DFT results

compound	symmetry	functional	calculated least direct gap with spin-orbit coupling [eV]
monoclinic K₂NaTlBr₆	#14	r2SCAN+rVV10	1.95
vacancy-ordered double perovskite dicesium tin hexaiodide	-	r2SCAN+rVV10	0.18
trigonal RbAgPbCl₆	#149	r2SCAN+rVV10	0.75
trigonal Sr₃Cu₂Cd₂Sb₄	#164	r2SCAN+rVV10	0.46
orthorhombic Y₄AlSbS₉	#41	DFT-r2SCAN	2.66
monoclinic TlBe₂F₅	#15	DFT-r2SCAN	5.61
triclinic Sr(OH)I·4H₂O	#2	r2SCAN+rVV10	3.79
KHgCdCl5	C2/c	r2SCAN+rVV10	2.99
cubic Li₂AgSb	#216	DFT-r2SCAN	0.50
K3NaSn2O6	C2/m	DFT-r2SCAN	3.53
rhombohedral BaCaTe₂	#166	r2SCAN+rVV10	2.30
rhombohedral KLi₆SbO₆	#166	DFT-r2SCAN	4.15